Task: estimate the DFT-r2SCAN result for a (001) slab of α-Sr2VO4 (6.3-Å-thick slab).
Answer: workfunction 1.92 eV

Q: What does DFT-PBEsol give for a (10-10) slab of Al1 Hf1 Ni1 Pd1 (P-3m1, no. 164) (10.8-Å-thick slab)?
A: The γ_surf is 2.49 J/m2.

Q: What does DFT-PBEsol give for Al3 Mo2 V2 (R-3m, no. 166) (remark: without LO-TO splitting)?
A: The highest phonon wavenumber at q = 0 (without LO–TO splitting) is 370 cm⁻¹.

Q: What does r2SCAN+rVV10 give for Ga2 Ni1 Rh3 (P4/mmm, no. 123)?
A: The cell volume per atom is 13.0 Å³ per atom.

Task: estimate the DFT-r2SCAN result for Mg5Pd2Cu (Pbam).
Answer: lattice parameter along the a axis 5.605 Å, unit cell dimension b 10.90 Å and c-axis length 4.422 Å

Q: What does DFT-r2SCAN give for a Ni atom occupying a Ge lattice site (Ni_{Ge}) in Ga1 Ge1 La1 Zn2 (Cmme, no. 67) (substitution level 1/6)?
A: The lattice parameter along the a axis is 6.028 Å, the unit cell dimension b is 6.038 Å, the c-axis length is 10.62 Å, the mean dopant–neighbour distance over the 5 closest atoms is 2.402 Å and the per-atom volume change ΔV/V_0 is -0.818 %.

Task: estimate the HSE12 result for a (010) thin film of Al2 Ga1 Hf3 Ni1 Pd2 (thickness ≈ 12 Å, indexed as {10-10} in the underlying hexagonal cell, Pt substituted for the outermost Pd).
Answer: calculated bandgap energy 0.00 eV

Q: What does DFT-r2SCAN give for Mo substituting for Ir in IrAl3 (P63/mmc) (12.5% Mo)?
A: The lattice parameter along the a axis is 4.273 Å, the c-axis length is 7.826 Å, the mean dopant–neighbour distance over the 11 closest atoms is 2.644 Å and the per-atom volume change ΔV/V_0 is 1.147 %.

Task: estimate the DFT-PBEsol result for Pb3Sn2S5 (Immm).
Answer: calculated occupied-unoccupied gap 0.016 eV

Task: estimate the DFT-PBEsol result for neutral antisite La on the Ru sublattice (La_{Ru}) in Ag1 C1 La2 Ru1 (P4/mmm, no. 123) (30 atoms per supercell, pure elements as reference).
Answer: formation energy 3.09 eV

Task: estimate the SevenNet-0 (machine-learned potential) result for Hf2TaGe2 (P4/mbm).
Answer: enthalpy of formation -0.63 eV atom⁻¹

Task: estimate the DFT-r2SCAN result for Rb1 S1 Se2 Sn1 (P-1, no. 2).
Answer: lattice parameter along the a axis 6.923 Å, unit cell dimension b 7.285 Å and c-axis length 7.927 Å